Computed values

Task: estimate the HSE06 result for N on O's site near the interface of amorphous Al2O3 on amorphous InGaZn4O7 (1.0 Å into the amorphous InGaZn4O7 from interface 1, at a site bonded to 1 Al + 2 Ga + 1 Zn) (remark: one site in one model; a metastable level; the glass itself may hold the carrier; includes a wider rearrangement of the stack; this method missed its lab check).
Answer: ε(+2/+1) − E_VBM, a-Al2O3 1.37 eV and E_c − E(+2/+1), amorphous Al2O3 4.07 eV

Q: What does r²SCAN give for Si replacing Al near the interface of an amorphous Al2O3 layer on amorphous SiO2 (1.7 Å into the amorphous Al2O3 from interface 2, at a site bonded to 4 O) (remark: one site in one model; a metastable level in HSE06; includes a wider rearrangement of the stack; not converged with the cell's size; an unsure charge correction; the same calculation in HSE06 missed its lab check)?
A: The ε(0/-1) − E_VBM, a-Al2O3 is 2.88 eV.

Q: What does HSE06 give for the Si vacancy near the interface of an Al2O3 layer on 4H-SiC(0001) (3.3 Å into the 4H-SiC from interface 1, the Si face, (0001), of 4H-SiC against Al2O3, at a site bonded to 4 C) (remark: one site in one model; this method missed its lab check)?
A: The ε(-2/-3) − E_VBM, a-Al2O3 is 4.28 eV and the E_c − E(-2/-3), amorphous Al2O3 is 1.15 eV.

Task: estimate the HSE06 result for an O vacancy near the Al2O3/As-terminated GaAs(001) interface (4.7 Å into the amorphous Al2O3 from interface 1, the upper As-terminated (001) face of GaAs against Al2O3, at a site bonded to 2 Al) (remark: one site in one model; one charge is only metastable; a lower structure may be missing; this method missed its lab check).
Answer: ε(+2/0) − E_VBM, a-Al2O3 3.31 eV and E_c − E(+2/0), amorphous Al2O3 2.13 eV